DFT results

## baddeleyite (ZrO2)
DFT-LDA results
energy difference ΔE with respect to the fluorite structure: -16.50 meV/atom

## anatase HfO2
SCAN results
energy difference ΔE with respect to the fluorite structure: -59.72 meV/atom